1. cubic InPdBa in P2<sub>1</sub>3: r2SCAN interband part of Im ε(ω) at a photon energy of 3 eV 7.9, interband part of Im ε(ω) at a photon energy of 5 eV 2.8
2. VRh2Pt6 in C2/m: r2SCAN logarithmic volume derivative of the magnetic moment 10.8, modulus of hydrostatic compression 251 GPa
3. orthorhombic ordered CsK<sub>0.5</sub>Li<sub>0.5</sub>Te in Ibam: r2SCAN+rVV10 Cs 5p orbital occupancy per atom 6.0, DOS-weighted average of E − E<sub>VBM</sub> over occupied Cs 5p states -8.58 eV, K 3p orbital occupancy per atom 6.0, DOS-weighted average of E − E<sub>VBM</sub> over occupied K 3p states -13.76 eV, Te 5s orbital occupancy per atom 1.8, DOS-weighted average of E − E<sub>VBM</sub> over occupied Te 5s states -9.11 eV
4. PdAu5Zn8 in I-4: r2SCAN d<sub>NN</sub>(Pd–Zn) 2.58 Å, d<sub>NN</sub>(Au–Zn) 2.61 Å